Simulation summary

| Compound | Symmetry | System | Method | Remark | Result | experiment |
|---|---|---|---|---|---|---|
| PbGeSi6C6Sn2 | Pm | - | rSCAN | - | density of states within about 0.4 eV of the Fermi energy 0.140 states/eV per atom | - |
| tetragonal CuZrSi2 | P4/nmm | - | PBEsol | - | density of states within about 0.4 eV of the Fermi energy 0.346 states/eV per atom | - |
| tetragonal Al4CuTi | I-4m2 | neutral missing titanium atom (VTi), supercell size: 24 atoms | LDA | - | density of states within about 0.4 eV of the Fermi energy 0.380 states/eV per atom | - |
| orthorhombic Mo2WNbS8 | Pmm2 | neutral tungsten antisite on the molybdenum site (WMo) (site 2 of 2), supercell size: 24 atoms | rev-vdW-DF2 | - | density of states within about 0.4 eV of the Fermi energy 0.236 states/eV per atom | - |
| hexagonal Nb3C2N | P6_322 | - | SCAN | - | density of states within about 0.4 eV of the Fermi energy 0.417 states/eV per atom | - |
| monoclinic Pt2CoFe9 | P2/m | neutral platinum antisite on the iron site (PtFe) (site 3 of 6), supercell size: 24 atoms | PBEsol | - | density of states within about 0.4 eV of the Fermi energy 0.899 states/eV per atom; spin polarization near E_F -48.35 %; net magnetic moment of the simulation cell (spin only) 51.56 μB; largest atomic spin magnetic moment 2.777 μB | - |
| ThRhGa | P-62m | - | r2SCAN+rVV10 | - | density of states within about 0.4 eV of the Fermi energy 0.607 states/eV per atom | - |
| cubic NiCo3Si8 | Pm-3m | neutral silicon antisite on the cobalt site (SiCo), supercell size: 24 atoms | LAK | - | density of states within about 0.4 eV of the Fermi energy 0.210 states/eV per atom | - |
| trigonal Mo3Ta3C4Si2 | P-3m1 | - | PBE | - | density of states within about 0.4 eV of the Fermi energy 0.540 states/eV per atom | - |
| trigonal MoNbSe4 | P-3m1 | neutral missing selenium atom (VSe) (site 3 of 4), supercell size: 36 atoms | PBE+D3(BJ) | doubtful | density of states within about 0.4 eV of the Fermi energy 0.379 states/eV per atom | - |
| epsilon-Fe2N-type W2C | - | neutral missing carbon atom (VC) (site 2 of 2), supercell size: 27 atoms | SCAN | - | density of states within about 0.4 eV of the Fermi energy 0.481 states/eV per atom | - |
| trigonal Al6CuNi2Pt | P3m1 | silicon at the aluminum position (SiAl) (next to 6 Ni), 1 out of 18 | r2SCAN | - | density of states within about 0.4 eV of the Fermi energy 0.197 states/eV per atom | - |
| Zr4Ni2N | Fd-3m | Ti substituting for Zr (6-fold site), 1 in 16 | r2SCAN | - | density of states within about 0.4 eV of the Fermi energy 0.886 states/eV per atom | - |
| hexagonal TaTe2 | P6_3/mmc | - | optB88-vdW | - | density of states within about 0.4 eV of the Fermi energy 0.678 states/eV per atom | - |
| trigonal MoNbSSe3 | P3m1 | neutral molybdenum antisite on the niobium site (MoNb), supercell size: 24 atoms | rev-vdW-DF2 | doubtful | density of states within about 0.4 eV of the Fermi energy 0.325 states/eV per atom | - |
| CaRhO3 | Cmcm | - | r2SCAN | - | density of states within about 0.4 eV of the Fermi energy 0.294 states/eV per atom; spin polarization near E_F -71.14 %; largest atomic spin magnetic moment 0.583 μB | - |
| monoclinic Pt2SSeTe2 | Pm | arsenic at the sulfur position (AsS), dopant: As, 25% | PBE | - | density of states within about 0.4 eV of the Fermi energy 0.288 states/eV per atom | - |
| orthorhombic CoMnSi | Pnma | - | BLYP | - | density of states within about 0.4 eV of the Fermi energy 0.710 states/eV per atom; spin polarization near E_F -20.48 %; largest atomic spin magnetic moment 2.650 μB | ordered moment 3 μB (TiNiSi type, for Mn, approximate) |
| tetragonal NbFeBa2O6 | P4/mmm | fluorine at the oxygen position (FO) (next to 2 Fe), dopant: F, 16.7% | r2SCAN | not the ground state | density of states within about 0.4 eV of the Fermi energy 0.144 states/eV per atom; spin polarization near E_F -75.39 %; net magnetic moment of the simulation cell (spin only) 4.224 μB; largest atomic spin magnetic moment 3.723 μB | - |
| rhombohedral Pd4Y3 | R-3 | neutral missing palladium atom (VPd) (site 2 of 3), supercell size: 28 atoms | BLYP | - | density of states within about 0.4 eV of the Fermi energy 0.584 states/eV per atom | - |
| Ti3Ag | P63/mmc | - | LDA | - | density of states within about 0.4 eV of the Fermi energy 1.526 states/eV per atom | - |
| rhombohedral ordered In0.5Ga0.5P | R-3m | neutral missing indium atom (VIn), supercell size: 28 atoms | r2SCAN | - | density of states within about 0.4 eV of the Fermi energy 0.502 states/eV per atom | - |
| tetragonal AlIr2Ti | P4/mmm | neutral interstitial oxygen (O_i), supercell size: 32 atoms | r2SCAN | - | density of states within about 0.4 eV of the Fermi energy 0.326 states/eV per atom | - |
| orthorhombic Al2TiZrSb2 | F222 | arsenic at the antimony position (AsSb), dopant: As, 25% | LDA (VWN) | - | density of states within about 0.4 eV of the Fermi energy 0.476 states/eV per atom | - |